Computed values

Formula & Symmetry & System & Functional & C_v-weighted anharmonic phonon linewidth as % of frequency \\
\hline
Ba2N2F & C2/c & 300 K & r2SCAN meta-GGA & 2.7 \\
BaAgB9O15 & R3c & 300 K & r2SCAN meta-GGA & 3.0 \\
KScH2As2O8 & C2/c & 300 K & r2SCAN meta-GGA & 4.0 \\
Li2B2S5 & Cmcm & 300 K & r2SCAN meta-GGA & 2.7 \\